optB88-vdW//rev-vdW-DF2 gives CoCl2(ad) → CoCl(ad) + Cl(ad) on Co/Si-terminated CoSi(100) precovered with 15.4 × 10¹⁴ H atoms/cm² (periodic surface cell of 1.17 square nanometres) (remark: the same calculation in rev-vdW-DF2 missed its lab check on clean surfaces' barriers; the program warned about an electronic state; the barrier may be too high, as the path starts above the reactants' lowest state) a reverse activation energy relative to the separately adsorbed products of 0.62 eV.